First-principles data

Crystal & Case & Method & Remark & Result \\
\hline
GaN (gallium nitride) & Fe$_{Ga}$ & r2SCAN with HSE06 band edges & this method missed its lab check & lowest value of q among the stable charge states -1 e \\
single K adatom on suspended graphene containing a H-passivated divacancy, one H on each of its 4 edge atoms & - & rev-vdW-DF2 on r2SCAN+rVV10 geometries & the same calculation in r2SCAN+rVV10 missed its lab check & maximum binding energy over all sites, relative to the free atom (positive = bound) 1.36 eV; energy of the transition state for crossing the sheet, with the free atom as zero 2.97 eV; energy at the global minimum site vs. adatom on the pristine sheet -0.11 eV; energy at the top of the pass-through path measured from the adatom state on the pristine monolayer 4.21 eV \\